## HfZr2Ti3N6 (space group C2/m), (100) surface, 4.7 Å film
DFT (PBEsol) results
computed band gap Eg: 0.00 eV

## Mg3AsSb (space group Pmm2)
DFT (PBEsol) results
cell volume per atom: 26.7 Å³/atom

## BaScGeSi(010) slab (space group Amm2), d_slab = 4.3 Å
DFT (PBE) results
specific surface energy: 1.01 J m-2

## ordered Zr₀.₅Ti₀.₅Se₁.₅Te₀.₅ (space group Pm), point defect Sn(Ti), 1/4 substitution
r²SCAN+D3(BJ) results
ΔE_sub: 2.90 eV

## Ce (space group Fm3̄m)
DFT (PBEsol) results
unit-cell parameter a: 4.567 Å
mass density: 9.771 g/cc
average nearest-neighbor distance ⟨dNN⟩: 3.229 Å
average distance d_avg from Ce to the 12 nearest atoms: 3.229 Å
measured: a = 4.82 Å (dense fcc (low-temperature), below 100 K); Ce (cubic): density = 6770 kg/m³ (293 K)

## hP12-WB2 (space group P63/mmc)
PW91 results
density of states N(E) averaged over approximately EF ± 0.4 eV: 0.282 states/eV per atom

## LiInO2 (space group I41/amd)
DFT (PBEsol) results
cell volume per atom: 10.9 Å³/atom

## Lu(0001) slab (space group P6₃/mmc), d_slab = 10.9 Å
DFT (PBEsol) results
work function: 3.43 eV
measured: Lu (P63/mmc): work function = 3.14 eV (thermionic)

## ordered MoSSe₀.₅Te₀.₅ (space group P3m1), point defect V(Se) (q = 0), 24-atom supercell
r²SCAN+D3(BJ) results
computed gap between the highest occupied and lowest unoccupied levels: 0.000 eV

## Co₂Ni₃CuAl₆ (space group Pmm2)
DFT (r2SCAN) results
computed band gap Eg: 0.00 eV

## ordered Mg₀.₇₅Zn₀.₂₅Se (space group Pm3̄m)
PET-OMat-S (machine-learned potential) results
remark: doubtful: the cell and its end members may not have kept one structure
energy of mixing ΔE_mix (reference states: MgSe and ZnSe, both in space group Fm3̄m): 4.055 meV per atom

## CeFeSi(100) slab (space group P4/nmm), d_slab = 4.0 Å
DFT (PBE) results
VBM depth below vacuum: 3.22 eV

## Al₂GaBAs₄ (space group P4̄2m)
PET-MAD-S 1.6 (machine-learned potential) results
formation energy from the elements: -0.31 eV per atom

## delta′-Ti₂N (space group I4₁/amd), point defect C(N), 10% C-doped
DFT (r2SCAN) results
density of states N(E) averaged over approximately EF ± 0.4 eV: 0.453 states/eV per atom

## chalcopyrite MgSiP₂(110) slab (space group I4̄2d), d_slab = 8.1 Å
DFT (PBE) results
VBM depth below vacuum: 5.36 eV

## ordered Hf₀.₆Zr₀.₄S₂ (space group C2/m), two-dimensional crystal, 2 ML
r²SCAN+D3(BJ) results
E_vac − E_CBM: 5.24 eV

## ordered Hf₀.₂₅Ti₀.₇₅O₂ (space group Cm), point defect Nb(Ti) (11-fold site), 16.7% Nb-doped
DFT (r2SCAN) results
computed largest eigenvalue gap in the neighborhood of the Fermi level: 3.127 eV
computed gap between the highest occupied and lowest unoccupied levels: 0.000 eV

## ordered Mg₀.₅Zn₀.₅O (space group P3m1), point defect V(Zn) (q = 0), 36-atom simulation cell, with respect to the elemental phases
PBE+D3 results
remark: doubtful: it includes the strain energy of another functional's geometry
formation energy: 6.18 eV

## ZnSnO3 (space group R32), In substituting for Sn, 1 in 8
DFT (PBEsol) results
remark: doubtful: the moment doesn't fit the electron count, so bands are partly filled on this k-mesh
total spin magnetic moment of the cell: 0.869 Bohr magnetons
maximum spin magnetic moment on a single atom: 0.071 Bohr magnetons

## ordered In₀.₅Al₀.₅Sb(112̄0) slab (space group P3m1), d_slab = 8.9 Å
HSE06@PBE results
E_vac − E_CBM: 3.66 eV

## Ru₃Rh (space group P6̄m2), point defect V(Rh) (q = 0), 36-atom host supercell, Ru-rich regime
SevenNet-0 (machine-learned potential) results
formation energy: 1.75 eV

## ordered Sn₀.₇₅Si₀.₂₅S₂ (space group C2/m), two-dimensional crystal, 2 ML
r²SCAN+rVV10 results
VBM depth below vacuum: 6.86 eV

## Ca₂ZnSn(010) slab (space group Amm2), d_slab = 8.7 Å
DFT (LDA) results
work function: 3.26 eV

## Si2CGe (space group P3m1), (11-20) surface, 5.1 Å film
DFT (PBEsol) results
density of states N(E) averaged over approximately EF ± 0.2 eV: 0.434 states/eV per atom

## Cd4HgS5 (space group Cm), Cl substituting for S (site 3 of 5), 1 in 15
DFT (PBE) results
ΔE_sub: 0.01 eV

## ZnTiO₃(010) slab (space group Pna2₁), d_slab = 10.2 Å
DFT (r2SCAN) results
computed smallest valence-to-conduction band gap at the same k-point: 3.068 eV
measured: bulk ZnTiO3 (R-3): band gap = 3.06 eV

## ordered Ta₀.₅Nb₀.₅N (space group P6̄m2), point defect V(Nb) (q = 0), 36-atom supercell
DFT (PBEsol) results
density of states N(E) averaged over approximately EF ± 0.4 eV: 0.215 states/eV per atom

## ordered Sn₀.₅Ge₀.₂₅Si₀.₂₅ (space group Pmm2)
PBE+D3(BJ) results
bulk modulus B: 48 GPa

## low quartz (SiO₂), (0001) facet, d_slab = 14.7 Å
PBE+D3 results
remark: doubtful: it includes the strain energy of another functional's geometry
specific surface energy: 2.31 J m-2
measured: SiO2 (quartz, P3121): mean surface energy = 0.78 J/m² (powder)

## Co₃Ni(110) slab (space group P4/mmm), d_slab = 5.2 Å
vdW-DF-cx results
density of states N(E) averaged over approximately EF ± 0.2 eV: 1.502 states/eV per atom
spin polarisation near the Fermi level: -81.78 %
maximum spin magnetic moment on a single atom: 1.820 Bohr magnetons

## LiTi₂O₄ (space group I4₁/amd)
GFN1-xTB (tight binding) results
density of states N(E) averaged over approximately EF ± 0.4 eV: 0.582 states/eV per atom

## PbSiGe2 (space group I-42d)
DFT (PBE) results
cell volume per atom: 26.8 Å³/atom